First-principles data

At the PBE level, Sr2TiRuO6 (P4/mmm, tetragonal) ((001) biaxial strain, ε_∥ = +3%, ε_⊥ = 0) shows an electronic DOS in a window of about ±0.2 eV centered on the Fermi energy of 0.371 states/eV per atom, an E_strain of 24.65 meV/atom and a mean biaxial stress (tension positive) of 10.23 GPa. At the PBEsol level, CuPt-ordered Ga2SbAs (R3m) (remark: doubtful) shows an electronic DOS in a window of about ±0.2 eV centered on the Fermi energy of 0.026 states/eV per atom.